r2SCAN+rVV10 gives layered hexagonal (held flat) Al0.67Sc0.33N with Ga on 33.3% of the cation sites (stress-free, one quasi-random Sc16Al16Ga16N48 cell) a mean Bader charge of Al of 2.51 e, a mean Bader charge of Ga of 1.68 e, a mean Bader charge of Sc of 1.89 e and a mean Bader charge of N of -2.02 e. r2SCAN+rVV10 predicts that wurtzite-structure AlN containing 2.08 at.% lithium and 4.17 at.% hafnium relative to total cations (stress-free, one quasi-random Al45Hf2LiN48 cell) has a mean Bader charge of Al of 2.50 e, a mean Bader charge of Hf of 2.33 e, a mean Bader charge of Li of 0.87 e and a mean Bader charge of N of -2.46 e.